{"compound": "Zn4Pt15Mg", "space_group": "P4/mmm", "method": "r²SCAN", "formation enthalpy [eV per atom]": -0.4}
{"compound": "CdMgPbF6", "space_group": "P-31c", "method": "r²SCAN", "energy above the ground-state hull [meV/atom]": 51, "cohesive energy per atom [eV per atom]": 4.12, "ρ [g/cm^3]": 5.52, "formation enthalpy with spin-orbit coupling [eV per atom]": -2.870}
{"compound": "SrAl2Sb2", "space_group": "R-3m", "method": "r²SCAN+rVV10", "first-neighbor distance r(Al–Al) [Å]": 2.54, "shortest Al–Sb distance [Å]": 2.73, "shortest Sr–Sb distance [Å]": 3.34}
{"compound": "RuSbO4", "space_group": "P2/c", "method": "r²SCAN shifted to the HSE06 gap", "refractive index at 589 nm for light polarized at 29° to b": 2.60, "index of refraction at 589 nm along a principal axis tilted 32° from a": 2.90, "principal index of refraction at λ = 589 nm with vibration direction 13° from c": 3.32}
{"compound": "orthorhombic silicon disulfide", "space_group": "Ibam", "method": "r²SCAN with spin–orbit coupling", "valence-band spin-splitting energy [meV]": 0.00, "valence-band spin-splitting constant [eV Å]": 0.00, "SOC-induced conduction-band spin splitting [meV]": 0.00, "CB spin-splitting coefficient α [eV Å]": 0.00}
{"compound": "CsLa2AgS4", "space_group": "Cmcm", "method": "r²SCAN+rVV10", "Cs-site V_zz [×10²¹ V/m²]": -2.74, "(V_xx − V_yy)/V_zz at the Cs site": 0.29, "absolute value of eQV_zz/h at the cesium nucleus [MHz]": 0.227, "highest nuclear quadrupole resonance frequency of cesium [MHz]": 0.048, "Ag-site V_zz [×10²¹ V/m²]": -3.92, "(V_xx − V_yy)/V_zz at the Ag site": 0.00}
{"compound": "Se2O2F2", "space_group": "C2", "method": "r²SCAN+rVV10", "hole DOS mass m_dh [m₀]": 1.3, "valence-band effective DOS at room temperature [cm⁻³]": 3.6e+19, "ΔE(VB1–VB2) [eV]": 2.08}
{"compound": "LaHfCu", "space_group": "P4/nmm", "method": "r²SCAN", "ρλ figure of merit along the worst transport axis [×10⁻¹⁶ Ω m²]": 36.5}
{"compound": "MgBi2S4", "space_group": "R-3m", "method": "r²SCAN+rVV10", "ΔE(VB1–VB2) [eV]": 0.70}
{"compound": "Ho2Ni2In", "space_group": "Cmmm", "method": "r²SCAN", "incompressibility [GPa]": 87}
{"compound": "Sn2Nb4CN", "space_group": "P-3m1", "method": "r²SCAN", "occupation n_4d per Nb atom": 4.0, "niobium 4d band centre (filled states only, Fermi level at zero) [eV]": -3.26, "occupation n_5s per Sn atom": 1.4, "tin 5s band centre (filled states only, Fermi level at zero) [eV]": -8.07, "occupation n_5p per Sn atom": 2.7, "tin 5p band centre (filled states only, Fermi level at zero) [eV]": -3.68}
{"compound": "Ga4Cu3MnY2", "space_group": "P-4m2", "method": "r²SCAN", "g(E_F) [per eV per atom]": 0.43}
{"compound": "CuNa2F6", "space_group": "P2_1/c", "method": "r²SCAN", "magnetic moment per atom [μ_B/atom]": 0.0}
{"compound": "GaVS2", "space_group": "P-6m2", "method": "r²SCAN", "absorption cross section per unit volume of a small sphere in water from 400 to 700 nm [μm²/μm³]": 19, "absorption cross section per unit volume of a small sphere in water from 700 to 1350 nm [μm²/μm³]": 5.6}
{"compound": "K3BiHg2O6", "space_group": "C2/m", "method": "r²SCAN", "shortest Bi–O distance [Å]": 2.03, "shortest Hg–O distance [Å]": 2.07, "shortest K–O distance [Å]": 2.63}
{"compound": "Cu6HfSc", "space_group": "Pmm2", "method": "r²SCAN", "ρλ figure of merit along the worst transport axis [×10⁻¹⁶ Ω m²]": 17.5}